* gas-phase reaction AuMe3(PMe3) → AuMe2(PMe3) + Me: PBE0-D3(BJ) Au-C distance to the leaving ligand in the reactant 2.111 Å, total Wiberg-Mayer bond order to the leaving ligand 0.48, relaxed force constant of the bond that breaks 207 N/m, Bader charge on the leaving ligand in the reactant -0.28 e, electronic dissociation energy to unrelaxed fragments 305 kJ/mol